compound  system  theory  remark  E_removal (easiest site found, any ligands from the surface) [eV]
Si(100) slab with Br surface coverage of 6.8 atoms per square nanometre, built from the bare p(2×2) surface with buckled dimers  removal of one surface atom as SiBr(g), surface unit cell of 1.18 nm²  r2SCAN+rVV10  not checked against measurements; an upper bound  6.19